the gas-phase reaction SnH3(OSiMe3) → SnH2 + SiMe3(OH) by transition-state theory on ωB97M-V//PBE0-D3(BJ) (remark: not checked against measurements) → lg(k∞/s⁻¹) at T = 200 °C -10.5, lg(k∞/s⁻¹) at T = 300 °C -6.4, lg(k∞/s⁻¹) at T = 400 °C -3.4